Computed values

| Compound | Symmetry | Theory | Volume [Å³/atom] |
|---|---|---|---|
| ZnCuPdLa | R3m, No. 160 | PBEsol | 19.4 |